Calculated properties

| Formula | Symmetry | System | Functional | Remark | Result |
|---|---|---|---|---|---|
| Pd replacing one Si atom at a depth of 0.6 Å in Ni-terminated δ-Ni$_{2}$Si(100) | - | indexed with b < a < c | RPBE on rescaled rev-vdW-DF2 geometries | the same calculation in rev-vdW-DF2 missed its lab check on pure metals | segregation energy (from the like site 3.5 Å deep, negative if this site is favored) -0.05 eV |
| decomposition of NH$_{3}$* to NH$_{2}$* + H* on the (10$\bar{1}$5) surface of ruthenium precovered with ethylbenzene at 1.8 molecules per square nanometer | - | 1.69 nm² cell, PhEt: ethylbenzene | RPBE//rev-vdW-DF2 | the clean surface's cell may differ in width | energy of the transition state less that on the clean surface, both relative to the gas 0.59 eV |
| α-cristobalite SiO2(101) with 4.9 single silanols per nm² | - | reaction O-Hf(OiPr)3* → O-HfH(OiPr)2* + Me2C=O (β-hydride elimination; following O-H* + Hf(OiPr)4 → O-Hf(OiPr)3* + iPrOH; the grafted Hf is bonded to one O and one OH of the surface), 1.63 nm² cell | r²SCAN+rVV10 | - | length of the new Hf-H bond in the product 1.88 Å |
| a-Al$_{2}$O$_{3}$/a-SiO$_{2}$ stack | - | Al atom (bonded to 3 O at 1.74 to 1.82 Å and 2 Al at 2.54 to 2.84 Å; 1.5 Å from the defect's centre; 4.3 Å into the amorphous Al2O3 from the interface) at an O vacancy (charge 0; 3.7 Å into the amorphous Al2O3 from the interface) in a stack | r²SCAN ΔSCF on HSE06 geometries | atoms' shifts narrowly missed their lab check; one small model of the interface; the frozen core made Al's shifts 12% off in test molecules | core-level Al 2p binding-energy shift (relative to the mean line inside the amorphous Al2O3 without the defect) -1.50 eV |
| wurtzite GaN | P63mc | Fe on Ga's site next to Li on Ga's site, charge 0, spin 5/2, about C1 symmetry, nucleus: Ga with 4 N at 1.93 to 1.95 Å, 5.54 Å from the atom with the most spin | r²SCAN on HSE06 geometries | the ground state is unsure; may be spin-contaminated | quadrupole coupling eQVzz/h of ⁶⁹Ga 12.5 MHz; net spin on the atom (in its Voronoi cell) -0.007 electrons |
| gallium zinc oxide (amorphous, 5 Ga per 1 Zn) | - | O vacancy (charge +1; the missing O was bonded to 3 Ga; nearest metals Ga at 1.9 Å, Ga at 2.1 Å, Ga at 2.9 Å, Ga at 3.0 Å and Zn at 3.5 Å) | HSE06 | not checked against measurements; a learned potential made the glass | energy relative to the mean of the two neighbouring charge states (positive if this form is never stable) 0.40 eV |
| indium gallium oxide (amorphous, 3 In per 1 Ga) | - | O atom (bonded to 4 In; 3.15 Å from the defect) at an O vacancy holding two H (charge +2; as one H on metal and a hydroxyl; the missing O was bonded to 3 In and 1 Ga; nearest metals In at 2.1 Å, Ga at 2.2 Å, In at 2.2 Å, In at 2.5 Å and In at 3.4 Å) | r2SCAN | such values missed their lab check; a learned potential made the glass; the sign means little, as η is near 1 | quadrupole coupling C_Q of ¹⁷O 2.49 MHz; field-gradient asymmetry η 0.93 |
| O vacancy with added 2 H near the interface of SiO2 on Si0.75Ge0.25(110) strained to Si | - | at a depth of 0.3 Å in amorphous SiO$_{2}$ from interface 1 | HSE06 | one site in one model; not checked against measurements | passivation reaction energy (negative if exothermic) exchanging atoms with H2 molecules (Fermi level at mid-gap of Si0.75Ge0.25) -0.53 eV |
| zinc-blende Si$_{0.5}$Ge$_{0.5}$ | - | $\mathrm{Zn_{i}}$, an ordered alloy, charge +1, spin 1/2, about Td symmetry, nucleus: Ge with 4 Si at 2.40 to 2.41 Å, 4.9 Å from the atom with the most spin, mean of 4 alike | PBEsol on HSE06 geometries | another electronic state than HSE06's; not a gapped ground state in this method; the isotropic part lacks core polarization | isotropic ⁷³Ge hyperfine coupling a 0.13 MHz; axial ⁷³Ge hyperfine coupling b (A∥ = a + 2b) 0.00 MHz |
| clean Cu(111) surface | - | surface Cu atom (bonded to 9 Cu, and to Sb of the adsorbate; level with the adsorbate-free surface's top heavy atom; one of 3 alike) beside reacted SbBr3 (split into Sb (on Cu) and 3 × Br (on Cu)), θ = 1.14 nm⁻² | PBEsol ΔSCF on r²SCAN+rVV10 geometries | its lab check passed, but had no case like this; other products may be lower | core-level Cu 2p3/2 binding energy (from the Fermi level, calibrated to one measured line) 932.91 eV; core-level Cu 2p3/2 binding-energy shift (relative to the substrate's own line) 0.10 eV |
| zinc-blende GaP | F-43m | Mg on Ga's site next to a vacancy of Ga, in its lowest form at each charge | HSE06 | the pair may not be bound; not checked against measurements | change in formation energy at a hydrostatic volume change of -1.5% (charge -4, Fermi level at the valence band top) -43 meV; change in formation energy at a hydrostatic volume change of +1.5% (charge -4, Fermi level at the valence band top) 20 meV; change in formation energy at -2% biaxial strain in the (001) plane in the most favourable orientation (charge -4, Fermi level at the valence band top) -454 meV; change in formation energy at +2% biaxial strain in the (001) plane in the most favourable orientation (charge -4, Fermi level at the valence band top) -578 meV; change in formation energy at -1% strain under uniaxial stress along [110] in the most favourable orientation (charge -4, Fermi level at the valence band top) -269 meV; change in formation energy at +1% strain under uniaxial stress along [110] in the most favourable orientation (charge -4, Fermi level at the valence band top) -135 meV |
| SiO$_{2}$ (amorphous, Si:OH = 6:1, model formula Si$_{36}$O$_{75}$H$_{6}$) | - | reaction Si-OH + HBr → Si-Br + H2O of one molecule with one Si-OH bond, at one 1.62 Å bond picked for a low transition state, with the attacked Si bonded to 4 O, and the leaving O to 1 H and 1 Si at an angle of 124° to the bond, in the product | r²SCAN+rVV10 | the glass is a bond-switching model | distance from the attacked Si to the molecule's Br 2.20 Å |
| interstitial H near the Si(001)/HfO$_{2}$ interface | - | 0.1 Å into the amorphous HfO2 from interface 2, the lower (001) face of Si against HfO2, bonded to 2 Si at charge +1, bonded to 1 Si at charge -1 | r2SCAN | one site in one model; shallow levels aren't counted | stable charge with the Fermi level at the VBM of Si 1 e; stable charge with the Fermi level at the CBM of Si -1 e |
| α-Al$_{2}$O$_{3}$ | R$\bar{3}$c | nearest-neighbor $\mathrm{H_{i}}$–$\mathrm{Hf_{Al}}$ pair, charge -1, spin 1/2, about C1 symmetry, nucleus: Al with 6 O at 1.83 to 2.00 Å, 2.89 Å from the atom with the most spin | HSE06 | the isotropic part lacks core polarization | isotropic ²⁷Al hyperfine coupling a 17.5 MHz; axial ²⁷Al hyperfine coupling b (A∥ = a + 2b) 0.50 MHz |
| zircon-type ZrSiO$_{4}$ | - | $\mathrm{V_{O}}$, net spin moment: 1 μB for charge +1, 0 μB for charge 0 | HISS | one charge is never the lowest (negative U) | mass-weighted displacement ΔQ between the charge states (+1/0) 2.59 amu^½ Å; largest displacement of an atom between the charge states (+1/0) 0.25 Å |
| MoCl$_{4}$(ads) → MoCl$_{3}$(ads) + Cl(ads) on Si-terminated tetragonal MoSi$_{2}$(112), CH$_{3}$-precovered at 6.5 nm⁻² | - | A = 1.24 nm² | optB88-vdW//rev-vdW-DF2 | the same calculation in rev-vdW-DF2 missed its lab check on clean surfaces' barriers; the surface itself rearranges; the layer rearranges into a higher form than its reference, and a lower one may exist; the layer has a lower arrangement that the search missed; may include a further rebuilding of the surface | activation barrier from the adsorbed reactant 0.33 eV |
| Pca2₁ ZrO$_{2}$ with Ca on 3.12% and W on 3.12% of the cation sites | - | zero external stress, single Zr$_{30}$CaWO$_{64}$ SQS cell, lowest-lying free (unconstrained) switching path found, 32-f.u. cell | HSE06 on r²SCAN+rVV10 geometries | - | theoretical band gap (at the transition state) 4.35 eV |
| amorphous Ga$_{2}$O$_{3}$ | - | O atom (bonded to 4 Ga; 3.44 Å from the defect) at an O vacancy holding two H (charge 0; as two H on metals; the missing O was bonded to 3 Ga; nearest metals Ga at 1.9 Å, Ga at 2.2 Å, Ga at 2.6 Å, Ga at 2.7 Å and Ga at 2.9 Å) | LAK on r²SCAN geometries | such values missed their lab check; a learned potential made the glass | quadrupole coupling C_Q of ¹⁷O 2.33 MHz |
| beta-Si$_{3}$N$_{4}$ | - | nearest-neighbor $\mathrm{Si_{N}}$–$\mathrm{C_{N}}$ pair, charge +1, spin 1/2, on the N site with 3 Si at a mean 1.73 Å and the N site with 3 Si at a mean 1.73 Å, about C1 symmetry, nucleus: Si with 3 N at 1.71 to 1.72 Å and 1 Si at 2.21 Å, 2.21 Å from the atom with the most spin | r²SCAN on HSE06 geometries | this charge is never the stable one; the isotropic part lacks core polarization | isotropic ²⁹Si hyperfine coupling a -18.8 MHz; axial ²⁹Si hyperfine coupling b (A∥ = a + 2b) -4.46 MHz |
| gaseous Co(CH3NC(CH3)NCH2)(Me-amd) | - | Me-amd: N,N'-dimethylacetamidinate | ωB97M-V//ωB97X-D3(BJ) | spin-contaminated | energy of the quintet relative to the triplet 10.0 kJ/mol; energy of the singlet relative to the triplet 35.6 kJ/mol |
| additional copper atom in an amorphous Si-rich SiN:H matrix with 13 atomic percent hydrogen | - | q = +1 e, averaged over the simulation cells | r2SCAN | the glass is a bond-switching model | distance from Cu to its nearest atom (at the transition state of migration) 1.94 Å; strain energy of the glass (at the transition state of migration) 1.16 eV |
| diamond cubic Si | - | nearest-neighbor $\mathrm{F_{i}}$–$\mathrm{S_{Si}}$ pair, charge 0, spin 1/2, about Cs symmetry, nucleus: Si with 4 Si at 2.36 to 2.37 Å, 8.06 Å from the atom with the most spin | DD-PBE0 on HSE06 geometries | probably depends on the cell's size; sensitive to the k-mesh | net spin on the atom (in its Voronoi cell) 0.006 electrons |
| CoSi$_{2}$ | Fm$\bar{3}$m | (111) cleavage through a layer of substitutional Pd on Co sites, CaF2-type structure, Pd areal density 2.05 nm⁻² or 1 per 4 in-plane primitive cells, neutral supercell, cut between layers spaced 1.53 Å, Si outermost on both faces | r2SCAN | not checked against measurements | change in the relaxed work of separation per Pd atom (its segregation energy from the crystal to the new surface, negative if it embrittles) -0.67 eV; relative change in the relaxed work of separation (from the pure crystal's) -6.5 %; relaxed work of separation (both faces together) 3.14 J/m² |
| OH-terminated 4H-SiC(0001) (one OH per surface Si atom) | - | band of the O-H stretch of weakly hydrogen-bonded OH bonded to Mo and Si (2 modes per cell) at the reacting site after the step O-H* + MoO2Cl2 → O-MoO2Cl* + HCl, simulation cell of 1.0 nm² | rev-vdW-DF2 | an idealized termination; the product may have lower forms | harmonic wavenumber (intensity-weighted mean) 3431 cm-1 |
| a single Au adatom at a B step (with a triangular microfacet) of Ti(0001) | - | - | PBEsol | - | distance to the nearest Ti atom (at the step's foot) 2.67 Å; magnitude of its Hirshfeld spin moment (at the step's foot) 0.00 μB |
| ZrSi$_{2}$ | Cmcm | one C atom captured by the Zr monovacancy | r²SCAN+rVV10 on rescaled r²SCAN geometries | not checked against measurements | log10 of the vacancies per host atom needed to trap half of the C (100 °C) -17.7; log10 of the vacancies per host atom needed to trap half of the C (400 °C) -10.1; log10 of the vacancies per host atom needed to trap half of the C (800 °C) -6.6 |
| CHOH/HfSi(210) (Si termination, lattice parameters b < c < a) | - | - | optB88-vdW//rev-vdW-DF2 | the same calculation in rev-vdW-DF2 missed its lab check | formation energy (against CH4(g), H2O(g) and H2(g)) 1.11 eV |
| diamond-cubic Ge | - | $\mathrm{Cr_{Ge}}$, at the measured lattice, charge 0, spin 1, about Td symmetry, nucleus: Cr with 4 Ge at 2.47 to 2.48 Å, part of the defect and with the most spin | PBEsol on HSE06 geometries | not checked against measurements; may be spin-contaminated | quadrupole coupling eQVzz/h of ⁵³Cr 0.00 MHz |
| amorphous In-Ga-Zn oxide (In:Ga:Zn = 2:1:2) | - | O atom (bonded to 3 In and 1 Ga; 3.93 Å from the defect) at interstitial H (charge -1; as a hydroxyl; nearest metals Zn at 2.6 Å, Zn at 2.7 Å, In at 2.7 Å, Ga at 3.0 Å and Zn at 3.2 Å) | LAK on r²SCAN geometries | such values missed their lab check; a learned potential made the glass; it may ionize in a larger cell; metals trap two of the electrons, and in HSE06 such forms are almost never as stable as charge +1; includes a lasting rearrangement of the glass | quadrupole coupling C_Q of ¹⁷O 3.13 MHz |
| reaction NiCp2* → Ni(cyclo[CCHCHCHCH])(Cp)* + H* on Ni/Si-terminated NiSi(111) precovered with 5.2 Cl per nm² | - | A = 1.54 nm² | harmonic transition-state theory on rev-vdW-DF2 | this method missed its lab check on clean surfaces' barriers; the layer rearranges into a higher form than its reference, and a lower one may exist; the search may have missed a lower arrangement of the layer; may be too fast, as any rise to the separated fragments isn't counted | log10 of the forward rate constant in s⁻¹ (200 °C) 3.2; log10 of the forward rate constant in s⁻¹ (300 °C) 5.0; log10 of the forward rate constant in s⁻¹ (400 °C) 6.4 |
| A-type La$_{2}$O$_{3}$ | - | $\mathrm{Mn_{La}}$, charge +1, spin 3/2, about Cs symmetry, nucleus: La with 7 O at 2.37 to 2.70 Å, 3.91 Å from the atom with the most spin, mean of 2 alike | DD-PBE0 on HSE06 geometries | hardly checked against measurements for such a metal; this charge is never the stable one; the isotropic part lacks core polarization | isotropic ¹³⁹La hyperfine coupling a 0.26 MHz; axial ¹³⁹La hyperfine coupling b (A∥ = a + 2b) -0.20 MHz |
| interstitial H in amorphous In2O3 (in cells of 150 atoms) | - | sample #5 (150 atoms), Fermi level at the CBM, relative to ½H$_{2}$ | HSE06 (relaxed in HSE06) | a learned potential made the glass; the activation energy is too high, to judge by measurements on In-Ga-Zn oxides | lowest formation energy plus long-range migration barrier (charge +1) -0.24 eV |